Calculated properties

Compound	Case	Theory	Remark	Average initial-state O 1s core-level binding energy shift relative to the same atoms in the defect-free structure [eV]
InGaZnO4 (amorphous, low density, 4.75 g/cm³)	10 O atoms (those within 4 Å of the defect) at an O vacancy holding one H (charge +1; as H on metal; the missing O was bonded to 3 In; nearest metals In at 2.2 Å, In at 2.2 Å, In at 3.0 Å, Zn at 3.2 Å and In at 3.7 Å)	r2SCAN meta-GGA	not checked against measurements; a learned potential made the glass; without the cell's charged background, about 0.2 eV higher per unit of positive charge	0.15